formula, system, theory, remark, per-cell infrared absorption intensity summed over x and y in the surface plane [km/mol]
α-cristobalite SiO2(101) with 4.9 OCH3 per nm², "band of the Si-O stretch of O bonded to C and Si (mixed with the O-C stretch of CH3 bonded to O; motion of the slab's own bonds; 8 modes per cell), 1.6 nm² cell", PBEsol, "not checked against measurements; less sure, as it couples to atoms that were held; rough, from few k-points", 440